Relaxed structures from a DFT study of these cases:
- an O vacancy with added SH near the interface of amorphous SiO2 on amorphous InGaZnO4
- an O vacancy near the interface of amorphous SiO2 on amorphous InGaZnO4

They can include metastable forms and reference structures, such as a clean host or a free molecule. Learned potentials proposed many of the starting structures, and made any amorphous part.

A periodic cell (Ga20HIn20O149SSi35Zn20, charge +2, net moment 1 μB), relaxed in r2SCAN:
246
Lattice="11 0 0 0 11 0 0 0 26.3236" pbc="T T T"
Si 9.354 10.102 0.101
O 4.738 10.287 0.126
O 7.658 9.996 0.171
O 9.823 0.559 0.477
O 6.77 1.911 0.496
Zn 0.482 5.795 0.536
O 1.568 7.482 0.502
Zn 8.877 2.145 0.613
O 4.668 3.757 0.62
Ga 6.301 0.167 0.715
O 2.144 2.517 0.718
O 2.063 10.417 0.794
In 5.435 5.818 0.922
O 9.583 6.021 0.992
O 6.689 7.478 1.155
O 10.033 9.044 1.157
Ga 0.92 8.767 1.846
Zn 3.019 3.91 1.93
In 8.68 7.577 1.897
In 1.859 1.026 2.156
O 9.101 3.252 2.177
O 1.1 4.776 2.179
O 6.038 10.841 2.48
Zn 4.574 9.449 2.586
O 4.301 5.471 2.663
O 2.683 8.507 2.8
Ga 10.729 3.668 2.853
O 10.958 7.531 3.078
O 0.704 10.304 3.13
O 6.021 2.921 3.169
O 3.477 10.988 3.288
O 0.534 2.109 3.407
Zn 7.866 2.542 3.425
O 3.179 2.598 3.401
O 8.186 8.613 3.646
Zn 3.668 7.059 3.695
Ga 5.556 4.587 3.756
Zn 0.829 5.972 3.842
Zn 7.398 10.343 3.8
In 5 1.285 3.944
O 7.017 5.714 3.861
Ga 2.233 9.882 4.111
O 8.562 0.878 4.186
O 5.123 8.317 4.169
O 10.378 4.604 4.477
In 10.633 0.649 4.629
Zn 6.833 7.505 4.772
In 9.979 8.24 4.781
O 2.419 6.216 4.928
Ga 2.477 2.272 5.077
O 6.17 0 5.229
In 8.419 5.033 5.295
O 1.729 0.609 5.393
O 4.772 4.677 5.428
O 7.313 3.247 5.57
O 2.643 9.073 5.673
O 8.596 7.036 5.84
Zn 5.015 9.443 5.846
O 10.523 9.911 5.793
O 4.185 1.974 5.864
O 0.214 7.066 6.119
O 1.83 3.617 6.23
Ga 3.13 4.998 6.222
In 7.896 1.266 6.268
O 10.084 1.901 6.288
Zn 10.834 3.704 6.282
Ga 1.938 7.571 6.467
Ga 5.653 3.576 6.669
O 6.172 8.046 6.798
O 9.416 4.846 7.247
In 1.941 10.543 7.218
O 3.17 6.457 7.392
Ga 4.44 1.073 7.549
O 6.106 1.882 7.494
Ga 10.004 6.682 7.487
O 4.213 10.243 7.478
O 8.052 10.574 7.53
O 6.508 5.001 7.639
Zn 9.937 9.916 7.641
Zn 5.28 6.639 7.849
Ga 7.469 8.821 7.849
O 3.973 3.965 7.878
O 1.621 8.648 8.143
O 2.711 1.324 8.267
Zn 10.343 1.723 8.294
O 9.182 8.165 8.283
O 8.472 2.316 8.414
O 0.275 0.026 8.474
Ga 2.379 3.122 8.455
Ga 7.961 4.142 8.483
O 0.543 3.29 8.733
O 0.392 6.169 8.762
Ga 6.817 1.463 9.212
In 2.277 7.01 9.383
O 4.387 7.69 9.35
O 5.026 0.794 9.594
O 6.771 9.041 9.568
In 4.734 9.713 9.565
Ga 10.815 4.701 9.688
O 6.574 3.308 9.833
Zn 4.844 4.239 9.805
O 8.963 4.908 9.88
Zn 0.88 9.653 9.908
O 3.103 3.199 10.271
O 6.341 6.007 10.564
O 2.866 10.142 10.647
O 7.662 0.69 10.67
O 3.528 5.731 10.704
In 3.109 1.194 10.761
In 8.276 9.627 10.84
O 10.246 10.223 10.857
Ga 4.911 6.996 11.043
O 1.36 8.056 11.02
Ga 8.024 5.848 11.218
O 9.854 2.48 11.387
In 7.827 2.676 11.421
O 0.529 4.998 11.384
Ga 10.541 0.82 11.717
Zn 2.405 4.434 11.667
O 8.957 7.351 11.7
O 1.274 1.371 11.845
O 4.8 8.594 12.018
In 0.131 6.997 12.341
O 8.182 4.491 12.511
O 6.104 2.506 12.608
In 2.707 9.076 12.609
Zn 10.421 3.898 12.661
O 3.733 1.108 12.834
O 7.493 9.613 12.81
S 5.008 5.47 13.255
O 9.885 0.14 13.41
O 2.561 3.669 13.448
O 2.058 7.194 13.357
Si 5.116 1.581 13.503
Zn 8.498 8.045 13.534
Ga 5.746 9.262 13.562
O 10.389 5.595 13.743
O 10.378 8.498 13.7
Zn 7.894 0.296 13.778
O 1.352 10.317 13.783
In 1.783 1.58 13.884
O 5.92 0.256 13.966
In 6.966 3.876 14.136
O 10.893 2.674 14.166
Si 10.802 9.982 14.156
O 8.217 2.15 14.312
H 2.14 7.02 14.302
Si 3.779 4.106 14.401
O 6.726 7.829 14.461
O 4.081 9.252 14.49
O 4.778 2.788 14.657
Si 9.598 2.564 15.117
Si 9.881 5.534 15.26
O 9.139 4.093 15.534
O 6.421 5.302 15.463
O 8.72 6.667 15.496
O 3.395 5.046 15.645
Si 7.077 6.762 15.654
O 10.409 10.113 15.727
O 2.348 1.819 15.825
Si 4.061 9.558 16.106
O 0.138 5.655 16.233
O 9.819 1.591 16.37
O 5.422 10.37 16.421
O 7.95 10.769 16.503
O 2.745 10.348 16.576
Si 9.546 0.026 16.739
O 4.173 8.207 16.973
Si 2.507 0.878 17.116
O 6.645 7.303 17.096
Si 6.555 0.057 17.317
Si 3.579 4.889 17.267
O 6.287 1.653 17.442
O 4.438 3.555 17.355
O 2.072 4.837 17.849
Si 0.579 5.464 17.768
Si 5.229 7.393 17.895
O 1.218 0.973 18.078
O 3.78 1.208 18.092
O 4.467 5.983 18.05
Si 4.971 2.294 18.167
O 9.955 10.714 18.254
O 0.575 6.968 18.356
O 10.527 4.512 18.543
O 6.565 10.454 18.811
Si 10.984 0.688 19.067
O 5.684 8.034 19.311
O 10.11 2.017 19.359
O 5.377 2.804 19.647
O 2.625 8.105 19.627
Si 10.328 3.538 19.828
Si 1.185 7.374 19.784
Si 5.891 9.531 19.952
O 0.49 0.011 20.426
O 3.149 3.95 20.436
O 4.375 9.928 20.381
O 1.405 6.016 20.617
O 0.195 8.388 20.555
O 0.663 3.521 20.721
O 9.078 4.055 20.733
Si 4.705 3.732 20.787
O 5.319 5.234 20.921
Si 3.372 8.777 20.912
Si 1.817 4.547 21.118
O 6.75 9.665 21.299
Si 0.679 9.716 21.366
O 4.103 7.575 21.732
O 2.229 9.5 21.798
Si 5.079 6.335 22.092
O 4.865 2.968 22.194
Si 8.795 3.926 22.322
O 6.54 6.922 22.406
O 7.479 3.038 22.587
O 1.996 4.67 22.708
O 10.826 9.891 22.7
Si 6.75 10.318 22.804
O 6.068 0.784 22.854
O 8.952 8.029 22.866
O 10.138 3.358 23.015
Si 6.081 2.372 23.072
O 8.578 5.385 23.061
O 8.321 10.583 23.132
Si 7.902 6.869 23.235
O 4.444 5.54 23.383
Si 9.46 9.483 23.415
Si 2.982 5.034 23.919
O 6.061 9.34 23.867
O 5.78 2.771 24.612
Si 10.584 3.409 24.576
O 2.402 6.324 24.729
O 0.766 2.331 24.797
O 3.015 3.681 24.822
O 7.611 6.921 24.841
O 9.748 9.451 24.996
O 3.013 0.909 25.144
O 2.856 9.075 25.071
O 10.926 4.906 25.153
O 9.156 3.152 25.345
Si 2.264 2.356 25.424
In 8.73 5.251 25.636
Si 2.779 7.564 25.703
In 6.225 8.438 25.653
Si 3.15 10.458 25.902
Si 5.971 3.2 26.152
O 4.331 7.288 26.202
O 6.891 4.551 26.315

A periodic cell (Ga20HIn20O149SSi35Zn20, charge +2, net moment 1 μB), relaxed in r2SCAN:
246
Lattice="11 0 0 0 11 0 0 0 26.3236" pbc="T T T"
Si 9.328 10.108 0.102
O 4.733 10.302 0.129
O 7.633 9.99 0.182
O 9.778 0.572 0.464
O 6.738 1.921 0.457
Zn 0.476 5.82 0.534
O 1.565 7.506 0.523
Zn 8.861 2.169 0.62
O 4.649 3.775 0.613
Ga 6.292 0.179 0.723
O 2.166 2.524 0.744
O 2.075 10.426 0.837
In 5.415 5.826 0.912
O 9.575 6.059 0.988
O 6.643 7.503 1.169
O 10.021 9.07 1.176
In 8.643 7.599 1.882
Ga 0.934 8.791 1.863
Zn 3.041 3.908 1.959
In 1.93 1.04 2.201
O 9.112 3.311 2.158
O 1.129 4.799 2.169
O 6.074 10.836 2.498
Zn 4.635 9.432 2.641
O 4.337 5.471 2.693
Ga 10.753 3.686 2.834
O 2.742 8.505 2.822
O 0.005 7.565 3.107
O 6.031 2.918 3.176
O 0.748 10.291 3.186
O 0.528 2.104 3.344
O 3.197 2.587 3.45
Zn 7.894 2.601 3.422
O 3.533 10.979 3.352
Zn 3.706 7.052 3.727
O 8.181 8.583 3.656
Ga 5.602 4.592 3.777
Zn 0.888 5.998 3.813
Zn 7.486 10.356 3.791
O 7.066 5.709 3.906
In 5.079 1.261 3.994
O 8.594 0.93 4.147
Ga 2.288 9.855 4.141
O 5.151 8.305 4.251
O 10.438 4.644 4.464
In 10.675 0.669 4.604
Zn 6.867 7.483 4.827
In 9.983 8.262 4.787
O 2.447 6.226 4.96
Ga 2.575 2.236 5.152
O 6.28 10.964 5.263
O 1.745 0.606 5.441
In 8.478 5.029 5.351
O 7.383 3.245 5.54
O 4.829 4.661 5.459
O 2.598 9.073 5.739
O 10.134 10.025 5.779
O 4.264 1.91 5.918
O 8.634 7.028 5.895
Zn 5.114 9.423 5.905
In 8.005 1.274 6.24
O 10.193 1.972 6.222
Zn 10.947 3.765 6.224
Ga 3.203 5.037 6.248
O 0.207 7.182 6.174
O 1.95 3.6 6.307
Ga 1.939 7.561 6.537
Ga 5.74 3.567 6.693
O 6.246 8.024 6.898
O 9.559 4.846 7.282
In 2.085 10.571 7.283
O 6.237 1.891 7.494
O 2.965 6.362 7.504
Ga 9.993 6.739 7.515
O 4.289 10.209 7.509
Ga 4.605 1.036 7.645
O 6.693 4.955 7.638
Zn 9.966 10.01 7.699
O 7.95 10.722 7.79
O 4.156 3.982 7.929
Ga 7.498 8.888 7.922
Zn 10.549 1.806 8.217
Zn 5.652 6.574 8.152
O 2.858 1.355 8.344
O 8.662 2.24 8.334
O 9.221 8.274 8.302
O 1.69 8.7 8.264
O 0.369 0.079 8.426
Ga 2.527 3.167 8.43
Ga 8.072 4.009 8.521
O 0.706 3.359 8.793
O 0.307 6.332 8.899
Ga 7.132 1.2 9.115
O 4.431 7.567 9.389
In 2.266 7.036 9.464
O 5.205 0.691 9.575
Ga 10.809 4.744 9.645
In 4.818 9.613 9.633
O 6.829 8.88 9.655
O 6.809 3.121 9.797
Zn 5.119 4.004 9.828
O 8.969 4.907 9.882
Zn 0.981 9.669 9.932
O 3.317 3.237 10.284
O 6.207 5.796 10.475
O 2.927 10.183 10.61
O 7.803 0.513 10.708
In 3.26 1.217 10.774
O 10.36 10.203 10.818
In 8.411 9.457 10.887
O 3.206 5.934 11.042
Ga 4.842 6.863 11.136
Ga 7.92 5.664 11.241
O 9.795 2.442 11.348
O 1.456 8.12 11.288
O 0.469 4.962 11.372
In 7.744 2.452 11.573
Zn 2.28 4.224 11.562
Ga 10.598 0.832 11.678
O 8.894 7.181 11.706
O 1.331 1.493 11.803
O 4.792 8.56 11.973
In 0.052 6.93 12.284
O 5.829 2.335 12.355
H 2.565 6.508 12.452
Zn 10.294 3.868 12.6
O 7.955 4.364 12.57
In 2.778 9.338 12.628
O 7.622 9.373 12.818
O 3.643 0.926 12.918
O 9.902 0.076 13.325
S 4.985 5.48 13.254
O 2.217 6.554 13.397
Si 5.118 1.383 13.481
O 2.432 3.901 13.5
Ga 5.779 9.127 13.509
O 5.967 0.002 13.64
Zn 8.54 7.853 13.626
Zn 7.924 0.12 13.709
O 10.293 5.543 13.707
O 10.442 8.422 13.665
O 1.338 10.335 13.792
In 1.814 1.744 13.888
O 8.174 2.031 14.144
O 10.826 2.657 14.084
Si 3.015 5.269 14.127
Si 10.797 9.937 14.115
In 6.646 3.62 14.236
O 4.036 9.187 14.447
O 6.652 7.801 14.53
O 5.145 2.301 14.79
Si 9.514 2.491 15.003
Si 9.778 5.425 15.224
O 6.294 5.271 15.392
O 8.636 6.591 15.446
O 9.019 3.995 15.466
O 3.159 5.52 15.682
Si 6.987 6.691 15.665
O 10.294 10.039 15.659
O 2.15 1.867 15.851
Si 4.039 9.597 16.052
O 0.026 5.552 16.208
O 9.768 1.538 16.265
O 5.36 10.503 16.268
O 2.721 10.385 16.522
O 7.871 10.777 16.468
Si 9.474 10.992 16.679
O 4.244 8.298 16.977
Si 2.441 0.904 17.087
O 4.359 3.672 17.112
O 6.617 7.162 17.146
Si 6.467 0.135 17.244
Si 3.468 4.993 17.202
O 6.26 1.736 17.4
Si 0.5 5.417 17.744
O 1.989 4.775 17.83
Si 5.198 7.393 17.917
O 3.736 1.323 17.99
Si 4.904 2.436 17.988
O 1.199 0.911 18.116
O 4.336 6.038 18.078
O 9.9 10.702 18.193
O 0.525 6.933 18.308
O 10.445 4.502 18.55
O 6.424 10.482 18.722
Si 10.913 0.665 19.039
O 10.049 2.005 19.317
O 5.666 8.046 19.322
O 5.285 2.988 19.465
O 2.558 8.072 19.604
Si 1.111 7.349 19.748
Si 10.274 3.512 19.823
Si 5.813 9.572 19.907
O 4.286 9.934 20.326
O 0.351 10.995 20.425
O 3.09 3.988 20.466
O 0.12 8.374 20.506
O 1.299 6.002 20.607
O 0.615 3.49 20.709
Si 4.666 3.796 20.711
O 9.04 4.033 20.748
O 5.268 5.297 20.879
Si 3.299 8.777 20.874
Si 1.738 4.546 21.126
Si 0.594 9.694 21.336
O 6.672 9.739 21.256
O 4.047 7.61 21.726
O 2.151 9.501 21.75
O 4.911 2.976 22.078
Si 5.015 6.362 22.074
Si 8.78 3.921 22.339
O 6.478 6.925 22.427
O 7.493 3.003 22.619
O 1.897 4.685 22.722
O 10.779 9.845 22.697
Si 6.7 10.332 22.785
O 6.018 0.795 22.889
O 8.893 8.018 22.868
Si 6.057 2.389 23.046
O 10.137 3.384 23.029
O 8.527 5.379 23.074
O 8.277 10.575 23.11
Si 7.843 6.861 23.244
O 4.365 5.539 23.339
Si 9.406 9.47 23.413
O 6.027 9.335 23.844
Si 2.914 5.049 23.909
O 5.719 2.829 24.574
Si 10.57 3.424 24.593
O 2.361 6.345 24.734
O 0.739 2.339 24.844
O 2.971 3.698 24.82
O 7.567 6.923 24.854
O 9.699 9.445 24.996
O 2.835 9.095 25.087
O 2.99 0.92 25.164
O 10.911 4.922 25.17
O 9.135 3.172 25.35
Si 2.247 2.37 25.447
In 8.714 5.267 25.641
In 6.191 8.457 25.644
Si 2.76 7.58 25.705
Si 3.142 10.472 25.921
Si 5.942 3.217 26.123
O 4.313 7.291 26.186
O 6.873 4.56 26.311

A periodic cell (Ga20HIn20O149SSi35Zn20, charge +1), relaxed in r2SCAN:
246
Lattice="11 0 0 0 11 0 0 0 26.3236" pbc="T T T"
Si 9.349 10.086 0.098
O 4.761 10.289 0.071
O 7.655 9.979 0.171
O 9.816 0.551 0.439
O 6.766 1.894 0.478
Zn 0.476 5.788 0.541
O 1.565 7.479 0.501
Zn 8.876 2.137 0.605
O 4.668 3.741 0.602
Ga 6.299 0.151 0.722
O 2.159 2.506 0.714
O 2.098 10.421 0.795
In 5.43 5.801 0.926
O 9.576 6.023 0.977
O 6.678 7.465 1.147
O 10.027 9.04 1.164
Zn 3.009 3.895 1.945
In 8.668 7.568 1.893
Ga 0.923 8.743 1.866
In 1.881 1.014 2.168
O 9.069 3.256 2.16
O 1.085 4.755 2.166
O 6.037 10.799 2.482
O 4.296 5.438 2.659
Zn 4.593 9.409 2.655
Ga 10.709 3.646 2.836
O 2.701 8.483 2.809
O 10.956 7.507 3.071
O 0.718 10.276 3.124
O 5.997 2.878 3.155
O 0.48 2.062 3.338
O 3.49 10.96 3.309
Zn 7.852 2.524 3.42
O 3.149 2.567 3.413
O 8.168 8.584 3.641
Zn 3.667 7.023 3.715
Ga 5.547 4.547 3.762
Zn 7.397 10.315 3.824
O 7.006 5.674 3.855
Zn 0.814 5.943 3.854
In 5.012 1.243 3.977
Ga 2.234 9.863 4.125
O 8.551 0.862 4.178
O 5.127 8.265 4.225
O 10.375 4.57 4.465
In 10.629 0.641 4.625
Zn 6.829 7.455 4.82
In 9.958 8.218 4.771
O 2.412 6.182 4.911
Ga 2.509 2.253 5.117
In 8.412 4.992 5.295
O 6.17 10.941 5.251
O 1.721 0.599 5.39
O 4.756 4.628 5.424
O 7.295 3.213 5.546
O 2.635 9.05 5.684
O 8.575 7 5.817
O 10.512 9.894 5.764
O 4.202 1.925 5.878
Zn 5.015 9.37 5.92
O 0.179 7.04 6.088
In 7.903 1.266 6.273
O 10.085 1.899 6.279
O 1.851 3.599 6.253
Zn 10.856 3.695 6.29
Ga 3.142 5.018 6.253
Ga 1.888 7.559 6.471
Ga 5.643 3.569 6.694
O 6.206 8.016 6.89
O 9.431 4.82 7.223
In 1.962 10.537 7.23
O 3.001 6.422 7.419
O 6.118 1.869 7.511
Ga 9.989 6.664 7.483
O 4.212 10.214 7.514
O 8.113 10.601 7.523
Ga 4.46 1.041 7.588
O 6.585 4.975 7.602
Zn 9.99 9.892 7.633
O 4.003 3.942 7.88
Ga 7.497 8.888 7.859
O 1.552 8.664 8.134
O 2.717 1.319 8.249
Zn 10.345 1.718 8.297
Zn 5.675 6.651 8.26
O 9.187 8.167 8.251
O 8.478 2.299 8.427
Ga 2.375 3.116 8.432
O 0.285 0.042 8.47
Ga 7.99 4.11 8.479
O 0.537 3.302 8.716
O 0.33 6.195 8.776
Ga 6.813 1.465 9.247
In 2.252 7.016 9.357
O 4.367 7.685 9.398
O 5.022 0.78 9.607
O 6.795 9.099 9.57
In 4.739 9.684 9.64
Ga 10.807 4.706 9.688
O 6.559 3.321 9.841
Zn 4.787 4.177 9.829
O 8.953 4.929 9.854
Zn 0.859 9.66 9.917
O 3.066 3.166 10.257
O 6.346 6.165 10.336
O 3.436 5.688 10.579
O 7.669 0.704 10.699
O 2.847 10.143 10.659
In 3.083 1.184 10.777
In 8.267 9.63 10.906
O 10.231 10.252 10.854
O 1.34 8.064 11.015
Ga 7.975 5.893 11.146
Ga 4.818 6.883 11.133
O 9.843 2.516 11.377
In 7.818 2.7 11.449
O 0.509 5.011 11.379
Ga 10.513 0.847 11.724
Zn 2.396 4.437 11.656
O 8.906 7.39 11.679
O 1.248 1.386 11.847
O 4.781 8.582 12.021
In 0.106 7.008 12.322
O 8.125 4.561 12.457
O 6.101 2.47 12.592
In 2.688 9.081 12.618
Zn 10.423 3.918 12.663
O 3.706 1.123 12.842
O 7.464 9.628 12.867
S 4.999 5.439 13.071
O 2.037 7.196 13.345
O 9.837 0.158 13.406
Si 5.093 1.603 13.508
O 2.48 3.711 13.453
Zn 8.477 8.029 13.561
Ga 5.73 9.212 13.588
O 10.363 5.615 13.73
O 10.355 8.519 13.666
Zn 7.835 0.356 13.809
O 1.323 10.335 13.769
In 1.769 1.622 13.885
O 5.873 0.277 14.014
O 10.865 2.671 14.148
In 6.868 3.984 14.086
Si 10.772 10.001 14.134
O 8.185 2.244 14.295
Si 3.772 4.208 14.286
H 2.143 7.001 14.284
O 6.723 7.773 14.476
O 4.064 9.231 14.509
O 4.736 2.861 14.596
Si 9.572 2.606 15.111
Si 9.905 5.569 15.266
O 8.771 6.725 15.517
O 9.222 4.126 15.594
O 3.429 5.101 15.588
O 6.589 5.229 15.64
Si 7.114 6.728 15.694
O 10.392 10.116 15.713
O 2.317 1.792 15.835
Si 4.043 9.534 16.124
O 0.194 5.722 16.202
O 9.786 1.597 16.344
O 5.401 10.344 16.446
O 7.929 10.767 16.478
O 2.729 10.325 16.601
Si 9.524 0.035 16.712
O 4.156 8.187 16.998
Si 2.493 0.86 17.121
O 6.668 7.366 17.101
Si 3.613 4.906 17.197
Si 6.544 0.047 17.31
O 4.413 3.537 17.297
O 6.271 1.64 17.431
Si 0.618 5.492 17.735
O 2.114 4.88 17.814
Si 5.25 7.388 17.889
O 4.527 5.955 18.022
O 1.212 0.954 18.099
O 3.767 1.206 18.094
Si 4.954 2.3 18.133
O 9.924 10.73 18.236
O 0.588 6.984 18.359
O 10.57 4.528 18.512
O 6.581 10.447 18.808
Si 10.954 0.692 19.057
O 10.101 2.038 19.336
O 5.676 8.027 19.323
O 5.37 2.833 19.606
O 2.632 8.117 19.631
Si 10.339 3.559 19.794
Si 1.197 7.379 19.785
Si 5.902 9.527 19.945
O 0.425 0.015 20.433
O 3.144 3.94 20.439
O 4.391 9.94 20.384
O 1.421 6.022 20.619
O 0.203 8.386 20.563
O 0.662 3.527 20.706
O 9.096 4.082 20.711
Si 4.707 3.741 20.762
O 5.3 5.251 20.905
Si 3.377 8.797 20.91
Si 1.816 4.547 21.114
O 6.765 9.662 21.292
Si 0.67 9.724 21.363
O 4.094 7.595 21.746
O 2.23 9.54 21.778
Si 5.065 6.345 22.083
O 4.893 2.969 22.164
Si 8.81 3.932 22.298
O 6.533 6.917 22.396
O 7.503 3.028 22.554
O 1.985 4.665 22.707
O 10.837 9.872 22.715
O 6.083 0.782 22.847
Si 6.763 10.313 22.796
O 8.947 8.021 22.856
O 10.148 3.366 23.002
O 8.573 5.382 23.048
Si 6.101 2.373 23.05
O 8.334 10.578 23.128
Si 7.893 6.864 23.227
O 4.433 5.541 23.369
Si 9.462 9.468 23.416
Si 2.974 5.034 23.914
O 6.077 9.329 23.854
O 5.802 2.783 24.587
Si 10.586 3.41 24.567
O 2.395 6.324 24.724
O 0.768 2.334 24.794
O 3.015 3.679 24.814
O 7.6 6.912 24.832
O 9.739 9.417 24.998
O 3.013 0.907 25.125
O 10.923 4.907 25.146
O 2.856 9.07 25.067
O 9.157 3.146 25.331
Si 2.269 2.353 25.422
In 8.725 5.245 25.627
Si 2.775 7.562 25.703
In 6.21 8.436 25.65
Si 3.164 10.458 25.89
Si 5.974 3.189 26.139
O 4.326 7.275 26.197
O 6.894 4.54 26.315

A periodic cell (Ga20HIn20O149SSi35Zn20, charge +2, net moment 1 μB), relaxed in r2SCAN:
246
Lattice="11 0 0 0 11 0 0 0 26.3236" pbc="T T T"
O 6.846 4.537 0.011
Si 9.275 10.114 0.119
O 7.581 9.995 0.205
O 4.593 10.311 0.357
O 9.728 0.572 0.505
O 6.68 1.912 0.472
O 1.532 7.496 0.536
O 4.593 3.782 0.59
Zn 0.45 5.815 0.567
Zn 8.792 2.17 0.685
O 2.033 2.588 0.713
Ga 6.254 0.174 0.772
O 1.87 10.441 0.781
In 5.417 5.815 0.929
O 9.563 6.018 1.09
O 6.746 7.423 1.183
O 9.964 9.054 1.172
Ga 0.817 8.86 1.847
Zn 2.953 3.984 1.897
In 1.712 1.102 2.132
In 8.698 7.579 2.067
O 9.065 3.206 2.28
O 1.04 4.854 2.256
Zn 4.463 9.551 2.448
O 6.064 10.942 2.564
O 4.292 5.512 2.673
O 2.458 8.578 2.835
Ga 10.644 3.775 2.953
O 3.378 0.052 3.143
O 0.595 10.441 3.143
O 6.031 3.061 3.163
O 10.755 7.63 3.186
O 3.137 2.655 3.309
O 0.533 2.244 3.535
Zn 7.847 2.642 3.629
Zn 3.5 7.101 3.559
In 4.907 1.402 3.742
Ga 5.566 4.699 3.806
O 8.091 8.68 3.821
Zn 0.698 6.084 3.904
O 4.972 8.352 3.943
O 7.074 5.8 3.986
Ga 2.159 10.007 4.121
Zn 7.225 10.422 4.079
O 8.473 0.902 4.381
O 10.231 4.753 4.549
Zn 6.615 7.572 4.647
In 10.615 0.706 4.672
O 2.348 6.309 4.91
Ga 2.433 2.379 4.992
In 9.893 8.363 4.962
O 5.655 0.017 5.285
O 1.857 0.657 5.349
O 4.829 4.897 5.485
O 7.319 3.292 5.605
In 8.278 5.218 5.629
O 4.293 2.267 5.688
O 2.644 9.12 5.662
Zn 4.752 9.244 5.766
O 10.796 9.96 5.852
O 1.858 3.716 6.15
Ga 3.12 5.095 6.167
O 0.186 7.137 6.224
O 10.229 2.001 6.306
Zn 10.865 3.849 6.264
O 8.575 7.275 6.275
In 8.074 1.43 6.461
Ga 1.916 7.641 6.495
O 6.058 7.952 6.607
Ga 5.596 3.581 6.671
Ga 4.652 0.849 6.887
O 8.175 10.37 6.994
In 1.985 10.611 7.247
O 9.519 4.941 7.372
O 3.115 6.495 7.39
O 6.12 1.781 7.54
Ga 7.574 8.668 7.536
O 4.242 10.148 7.491
O 6.653 4.991 7.574
Ga 10.075 6.813 7.694
Zn 10.005 10.026 7.662
Zn 5.297 6.597 7.819
O 3.013 1.334 7.943
O 4.084 4.061 7.899
O 1.672 8.687 8.231
Zn 10.484 1.83 8.337
O 8.578 2.322 8.366
Ga 2.59 3.021 8.426
O 0.353 0.12 8.505
O 9.299 8.344 8.524
Ga 7.989 4.087 8.573
O 0.747 3.324 8.727
O 0.406 6.259 8.954
O 6.828 9.048 9.234
Ga 6.621 1.41 9.326
In 2.358 6.997 9.43
O 4.453 7.604 9.363
In 4.796 9.647 9.499
Ga 10.874 4.658 9.671
O 6.637 3.253 9.842
Zn 4.932 4.221 9.86
Zn 1.002 9.627 9.936
O 5.086 0.622 9.98
O 9.03 4.755 9.97
O 3.245 3.053 10.249
O 7.837 0.609 10.459
O 6.405 5.94 10.525
In 8.41 9.503 10.516
O 2.855 10.109 10.64
O 3.557 5.627 10.689
O 10.396 10.125 10.869
In 3.29 1.117 10.956
Ga 4.958 6.889 11.073
Ga 8.033 5.662 11.301
O 1.601 7.912 11.288
O 9.913 2.345 11.397
O 0.582 4.871 11.379
In 7.871 2.498 11.506
Zn 2.425 4.23 11.546
O 9.077 7.125 11.664
Ga 10.693 0.722 11.754
O 1.395 1.401 11.95
O 4.83 8.542 11.953
In 0.137 6.824 12.283
O 6.019 2.263 12.424
O 7.626 9.41 12.491
Zn 10.493 3.755 12.647
O 8.017 4.331 12.591
In 2.825 9.162 12.621
O 3.763 0.949 13.052
S 4.949 5.532 13.215
Zn 8.618 7.988 13.397
Ga 5.862 9.118 13.439
O 9.997 10.978 13.392
Zn 8.021 0.088 13.53
O 2.461 3.921 13.487
Si 5.268 1.36 13.562
O 10.353 5.443 13.714
O 10.522 8.322 13.708
O 6.089 10.955 13.748
O 2.069 6.581 13.814
O 1.437 10.179 13.832
In 1.926 1.716 13.983
O 8.288 1.963 14.131
O 10.933 2.581 14.162
In 6.786 3.612 14.238
Si 3.059 5.251 14.174
Si 10.892 9.832 14.172
O 6.907 7.867 14.433
O 4.149 9.117 14.451
H 1.641 6.857 14.642
O 5.3 2.313 14.848
Si 9.59 2.404 15.037
O 6.362 5.349 15.245
Si 9.844 5.351 15.237
O 9.085 3.915 15.492
O 8.747 6.513 15.543
Si 7.121 6.726 15.596
O 3.299 5.394 15.729
O 10.392 9.945 15.715
O 2.257 1.878 15.937
Si 4.121 9.547 16.052
O 0.142 5.465 16.182
O 9.834 1.447 16.298
O 5.443 10.424 16.338
O 2.804 10.367 16.483
O 7.954 10.678 16.565
Si 9.553 10.9 16.723
O 6.647 7.215 17.044
O 4.234 8.241 16.991
Si 2.54 0.854 17.13
O 4.444 3.593 17.201
Si 6.552 0.063 17.309
Si 3.569 4.921 17.263
O 6.349 1.667 17.467
Si 0.568 5.364 17.742
O 2.073 4.77 17.875
Si 5.26 7.366 17.886
O 3.832 1.232 18.049
Si 4.993 2.353 18.061
O 4.459 5.982 18.095
O 1.298 0.832 18.156
O 10.006 10.618 18.233
O 0.522 6.892 18.283
O 10.518 4.435 18.539
O 6.482 10.449 18.803
Si 0 0.605 19.064
O 10.133 1.946 19.308
O 5.732 8 19.302
O 5.333 2.911 19.546
O 2.542 8.026 19.585
Si 1.087 7.323 19.729
Si 10.33 3.453 19.818
Si 5.831 9.509 19.938
O 4.288 9.853 20.311
O 3.129 4.035 20.469
O 0.11 8.358 20.494
O 0.419 10.973 20.475
O 1.255 5.976 20.592
O 0.656 3.454 20.734
Si 4.69 3.76 20.75
O 9.065 3.947 20.713
O 5.361 5.23 20.939
Si 3.297 8.704 20.859
Si 1.754 4.547 21.128
O 6.63 9.661 21.326
Si 0.613 9.647 21.359
O 4.043 7.522 21.69
O 2.164 9.407 21.771
O 4.848 2.933 22.124
Si 5.042 6.321 22.094
Si 8.758 3.889 22.299
O 6.464 6.959 22.477
O 7.451 2.995 22.585
O 1.909 4.723 22.72
O 10.794 9.806 22.721
Si 6.689 10.308 22.828
O 6.008 0.771 22.903
O 8.898 8.008 22.879
O 10.085 3.356 23.047
O 8.521 5.37 22.962
Si 6.034 2.366 23.055
O 8.276 10.563 23.096
Si 7.866 6.829 23.225
O 4.389 5.515 23.369
Si 9.403 9.463 23.418
Si 2.926 5.041 23.918
O 6.028 9.367 23.952
O 5.713 2.817 24.581
Si 10.523 3.412 24.606
O 0.701 2.321 24.799
O 2.952 3.67 24.796
O 2.399 6.323 24.78
O 7.613 6.859 24.844
O 9.652 9.462 25.011
O 2.834 9.087 25.127
O 2.967 0.92 25.213
O 10.877 4.91 25.191
Si 2.195 2.37 25.427
O 9.11 3.161 25.405
In 8.705 5.255 25.736
In 6.288 8.38 25.677
Si 2.757 7.571 25.75
Si 3.05 10.469 25.976
Si 5.899 3.209 26.13
O 4.319 7.32 26.26
